DFT results

compound, case, theory, remark, result
polar orthorhombic (Pca21) Hf0.5Zr0.5O2 with Gd on 6.25% of the cation sites and compensating vacancies on 1.56% of the O sites, "clamped to the polar phase's (111) plane at -1% biaxial strain, in its own lowest orientation, one quasi-random Hf15Zr15Gd2O63 cell", r²SCAN+rVV10, -, effective coordination number (ECN) of O 3.4; mean bond length at O sites 2.134 Å
"(La, Nb)-codoped t-ZrO₂ (P42/nmc) with dopants on 6.25% and 6.25% of cation sites, respectively", "no applied stress, one SQS realization with cell contents Zr₂₈La₂Nb₂O₆₄", r²SCAN+rVV10, -, effective coordination number (ECN) of O 3.1; mean bond length at O sites 2.145 Å
tetragonal (P42/nmc) Hf0.5Zr0.5O2 with Cd on 6.25% of the cation sites and compensating vacancies on 3.12% of the O sites, "stress-free, one quasi-random Hf15Zr15Cd2O62 cell", r²SCAN+rVV10, "the tetragonal cell is distorted, and is tetragonal only on average", effective coordination number (ECN) of O 3.5; mean bond length at O sites 2.148 Å
"Hf₀.₅Zr₀.₅O₂ + 6.25 at.% Al (cation basis), orthorhombic Pbca, antipolar, with 1.56% of O sites empty to balance the dopant charge", "coherent with the (001) plane of the polar phase at -2% biaxial strain, in its own most stable orientation, one SQS supercell (Hf₁₅Zr₁₅Al₂O₆₃)", r²SCAN+rVV10, -, effective coordination number (ECN) of O 3.3; mean bond length at O sites 2.117 Å
non-polar Pbcn phase of HfO₂ with 6.25% of the cations replaced by Sc and 6.25% by Ta, "no applied stress, one SQS realization with cell contents Hf₂₈Sc₂Ta₂O₆₄", r²SCAN+rVV10, -, effective coordination number (ECN) of O 2.9; mean bond length at O sites 2.073 Å
"Ta,N-codoped polar orthorhombic Hf₀.₅Zr₀.₅O₂ (Pca2₁) with Ta on 3.12% of cation sites and N on 1.56% of anion sites", "no applied stress, one SQS realization with cell contents Zr₁₆Hf₁₅TaO₆₃N", r²SCAN+rVV10, -, effective coordination number (ECN) of O 3.4; mean bond length at O sites 2.136 Å; effective coordination number (ECN) of N 3.6; mean bond length at N sites 2.101 Å
polar orthorhombic (Pca21) Hf0.5Zr0.5O2 with Ti on 6.25% of the cation sites, "(111) film at -3% biaxial strain, one quasi-random Hf15Zr15Ti2O64 cell", r²SCAN+rVV10, -, effective coordination number (ECN) of O 3.4; mean bond length at O sites 2.105 Å
polar Pca2₁ phase of Hf₀.₅Zr₀.₅O₂ with 3.12 cat.% Ba and compensating vacancies on 1.56% of O sites, "(001)-oriented film at -2% biaxial strain, single Zr₁₆Hf₁₅BaO₆₃ special quasirandom structure", r²SCAN+rVV10, -, effective coordination number (ECN) of O 3.3; mean bond length at O sites 2.121 Å
Pca2₁ ZrO₂ with Gd on 6.25% and Nb on 6.25% of the cation sites, "no applied stress, one SQS realization with cell contents Zr₂₈Gd₂Nb₂O₆₄", r²SCAN+rVV10, -, effective coordination number (ECN) of O 3.3; mean bond length at O sites 2.142 Å
"monoclinic (P21/c) ZrO2 with Y on 3.12% of the cation sites, Sc on 3.12% of the cation sites and compensating vacancies on 1.56% of the O sites", "stress-free, one quasi-random Zr30YScO63 cell", r²SCAN+rVV10, -, effective coordination number (ECN) of O 3.4; mean bond length at O sites 2.142 Å
t-phase Hf₀.₅Zr₀.₅O₂ (P42/nmc) with 12.5% Sb (cation-site basis) and 3.12% compensating O vacancies (O-site basis), "no applied stress, one SQS realization with cell contents Hf₁₄Zr₁₄Sb₄O₆₂", r²SCAN+rVV10, "the tetragonal cell is distorted, and is tetragonal only on average", effective coordination number (ECN) of O 3.2; mean bond length at O sites 2.135 Å
antipolar orthorhombic (Pbca) ZrO2 with Ga on 12.5% of the cation sites and Nb on 12.5% of the cation sites, "stress-free, one quasi-random Zr24Ga4Nb4O64 cell", r²SCAN+rVV10, -, effective coordination number (ECN) of O 3.3; mean bond length at O sites 2.112 Å